AlH2(acetylacetonate) adsorbed on Al/Co-terminated CoAl(110), acac: acetylacetonate by detailed balance with unit sticking on RPBE//rev-vdW-DF2 (remark: the same calculation in rev-vdW-DF2 missed its lab check on binding energies; some starts fell apart, so it may be short-lived) => base-10 logarithm of the desorption rate constant in s⁻¹ at 200 °C -8.2, base-10 logarithm of the desorption rate constant in s⁻¹ at 300 °C -3.7, base-10 logarithm of the desorption rate constant in s⁻¹ at 400 °C -0.5